At the r2SCAN level, an O atom (of a hydroxyl; neighbours In at 2.19 Å (which has 5 O), In at 2.21 Å (6 O); H at 0.972 Å; 0.97 Å from the defect) at interstitial H (charge +1; as a hydroxyl; nearest metals In at 2.4 Å, In at 2.6 Å, Ga at 2.8 Å, In at 2.8 Å and In at 3.0 Å) in amorphous In-Ga-O with In:Ga = 3:1 (remark: such values missed their lab check; a learned potential made the glass; includes a lasting rearrangement of the glass) shows a quadrupole coupling C_Q of ¹⁷O of -5.49 MHz and a field-gradient asymmetry η of 0.59.
According to r2SCAN with a full core hole, an O atom (neighbours Ga at 1.79 Å (which has 4 O), Zn at 1.87 Å (4 O), Zn at 1.93 Å (4 O)) in amorphous Ga-Zn-O with Ga:Zn = 1:2 (defect-free, melt-quenched sample 2, broadened by 1 eV, energy scale aligned to the experimental peak of ZnO) (remark: not checked against measurements; a learned potential made the glass) has a peak cross-section of the O K-edge absorption (1st of 2 peaks) of 1.05 Mb and a peak cross-section of the O K-edge absorption (2nd of 2 peaks) of 0.38 Mb.
According to HSE06 (relaxed in HSE06), H_O (one H in an O vacancy) in amorphous In$_{2}$O$_{3}$, modelled in 150-atom cells (averaged over sites) (remark: a learned potential made the glass; not checked against measurements; only 5 of 12 sites gave a value; in r2SCAN it would probably ionise first at some sites) has a lowest single-hop barrier (charge +1, from H on metal to a hydroxyl) of 1.10 eV.
According to HSE06, $\mathrm{Fe_{i}}$ in gallium nitride (GaN) (spin magnetic moments of 5 and 4 μB in charge states +3 and +2, respectively) (remark: such values missed their lab check) has a relaxation energy (charge +3, from the geometry of charge +2) of 0.53 eV, a Huang Rhys factor (charge +3, from the geometry of charge +2) of 13, an effective phonon energy (charge +3, along the +3/+2 configuration coordinate) of 35 meV, a relaxation energy (charge +2, from the geometry of charge +3) of 0.51 eV, a Huang Rhys factor (charge +2, from the geometry of charge +3) of 12 and an effective phonon energy (charge +2, along the +3/+2 configuration coordinate) of 36 meV.
According to HSE06 on r2SCAN+rVV10 geometries, 2H-WSe2 (P63/mmc) with Cl on 2.08% of the Se sites (6.7×10²⁰ cm⁻³) (bulk layered crystal, periodic array of neutral dopants, at the undoped r2SCAN+rVV10 lattice, no spin-orbit coupling) (remark: not checked against measurements) has a number of free electrons per dopant of 1 and a computed band gap of the undoped host of 1.497 eV.
According to r2SCAN ΔSCF on r2SCAN+rVV10 geometries, a Cl atom (bonded to Si; accepting an H bond from O) of intact adsorbed Si(nPr)Cl3 on OH-terminated m-ZrO$_{2}$($\bar{1}$11) (4.5 bridging OH nm⁻²) (coverage 0.75 × 10¹⁴ cm⁻²) (remark: not checked against measurements; partly dissociated, with a bond stretched by over 18%; at best metastable, as a reacted form is lower; a bond of the surface opens) has a core-level Cl 2p3/2 binding-energy shift (relative to Cl bonded to Si in gaseous Si(nPr)Cl3) of -3.11 eV, an initial-state part of the Cl 2p3/2 shift (relative to Cl bonded to Si in gaseous Si(nPr)Cl3) of -1.58 eV and a final-state (screening) part of the Cl 2p3/2 shift (relative to Cl bonded to Si in gaseous Si(nPr)Cl3) of -1.53 eV.
According to r2SCAN+rVV10, the band of the C-C stretch of CH bonded to two C and Hf (the lower in wavenumber of 2 such; 2 modes per cell) at the reacting site before the step O-Hf(C5H5)2Cl* + H2O → O-Hf(C5H5)2(OH)* + HCl (earlier: HfCp2Cl2 binds at O-H and loses Cl as HCl) on hydroxylated (101) face of α-cristobalite SiO$_{2}$ with 4.9 OH nm⁻² present as single silanols (1.6 nm² surface cell) (remark: not checked against measurements) has an infrared intensity (per cell, field normal to the surface) of 2.0 km/mol.
At the r2SCAN + one-dimensional multiphonon theory with HSE06 coupling level, the ($\mathrm{H_{i}}$ + $\mathrm{N_{As}}$) complex in gallium arsenide (GaAs) (spin magnetic moments of 0 and 1 μB in charge states +1 and 0, respectively) (remark: from an extrapolated curve; such values missed their lab check badly, and real capture can be far faster) shows a direct multiphonon capture cross-section at 300 K (hole capture at charge 0) of 3.9e-16 cm².
According to r2SCAN, an O vacancy with one H 3.8 Å away (charge 0; as H on metal; the missing O was bonded to 1 In and 2 Ga; the metals nearest to the vacant site are In at 1.5 Å, Ga at 1.8 Å, Zn at 2.3 Å, Ga at 2.8 Å and Zn at 3.7 Å) in a-InGaZnO (In:Ga:Zn = 1:2:1) (remark: not checked against measurements; a learned potential made the glass; this form is never the stable one in HSE06) has a standard deviation of the whole ESR pattern from In, Ga and H hyperfine splittings of 309.3 mT, a standard deviation of the whole ESR pattern from In, Ga and H hyperfine splittings (without the nucleus that adds most) of 18.8 mT and a participation ratio of the spin (as a share of a cell of about 170 atoms) of 0.051.
At the r2SCAN with semicore states level, a Ga atom (bonded to 4 O at 1.83 to 1.98 Å) in amorphous Ga-Zn oxide (Ga:Zn = 2:1) (defect-free, quenched sample 7) (remark: such values missed their lab check; a learned potential made the glass) shows a quadrupole coupling C_Q of ⁷¹Ga of 27.6 MHz.
According to harmonic transition-state theory on RPBE//rev-vdW-DF2, the reaction CpH* → (Cp)* + H* on Al/Cu-terminated θ-CuAl2(101) (remark: the reactant is unbound in this method, so this means little) has a log10 of the forward rate constant in s⁻¹ (200 °C) of 12.2, a log10 of the forward rate constant in s⁻¹ (300 °C) of 12.6 and a log10 of the forward rate constant in s⁻¹ (400 °C) of 13.0.
At the rev-vdW-DF2 level, the band of the Hf-O stretch of OH bonded to two Hf (mixed with the antisymmetric Hf-O stretch of O bonded to three Hf and Mo; one mode per cell) at the reacting site after the step O-H* + MoF6 → O-MoF5* + HF on hydroxylated monoclinic HfO$_{2}$($\bar{1}$11) slab carrying 2.3 bridging and 2.3 terminal OH groups per square nanometer (1.3 nm² surface cell) (remark: not checked against measurements; other bonds also changed, which the equation doesn't show; the product may have lower forms; less sure, as it couples to atoms that were held) shows an infrared intensity (per cell, field normal to the surface) of 0.0 km/mol.
According to r2SCAN, a regular Si-O bond near the interface of SiO2 on relaxed Si0.25Ge0.75(001) (2.1 Å into the amorphous SiO2 from interface 1, total charge 0, reaction: among the atoms of Si-O + H2, a step that breaks Si-O and H-H and forms Si-H and O-H) (remark: one path at one site in one model; a more direct path may be much lower; not checked against measurements) has a forward barrier of 3.08 eV and a reverse barrier of 1.17 eV.
At the r2SCAN level, an O atom (bonded to 1 In, 2 Ga and 1 Zn; 2.79 Å from the defect) at an O vacancy holding one H (charge -1; as H on metal; the missing O was bonded to 1 In, 1 Ga and 2 Zn; nearest metals Zn at 1.6 Å, Ga at 1.7 Å, Zn at 2.0 Å, In at 2.6 Å and Zn at 3.2 Å) in amorphous In-Ga-Zn oxide (In:Ga:Zn = 4:2:3) (remark: not checked against measurements; a learned potential made the glass; it may ionize in a larger cell; metals trap two of the electrons, and in HSE06 such forms are almost never as stable as charge +1; without the cell's charged background, about 0.2 eV higher per unit of positive charge; with the core hole its sign may differ) shows an initial-state O 1s binding-energy shift (relative to its element's mean in the defect-free film) of 0.73 eV and an initial-state O 1s binding-energy shift (relative to the same atom without the defect) of -0.24 eV.
At the HSE06 level, the ($\mathrm{V_{P}}$ + $\mathrm{Mg_{In}}$) complex in indium phosphide (InP) (charge +1, spin 1/2, about C3v symmetry, nucleus: P with 4 In at 2.52 to 2.59 Å, 2.52 Å from the atom with the most spin, mean of 3 alike) (remark: this charge is never the stable one; the isotropic part lacks core polarization) shows an isotropic ³¹P hyperfine coupling a of 15.9 MHz and an axial ³¹P hyperfine coupling b (A∥ = a + 2b) of 9.37 MHz.
At the r2SCAN+rVV10//rev-vdW-DF2 level, CH$_{3}$OH(ads) → CH$_{3}$(ads) + OH(ads) on Cl-covered Mo(321), initial Cl coverage 7.2 atoms nm⁻² (supercell area of 1.11 nm²) (remark: not checked against measurements) shows a reaction energy (each species adsorbed separately) of -1.70 eV.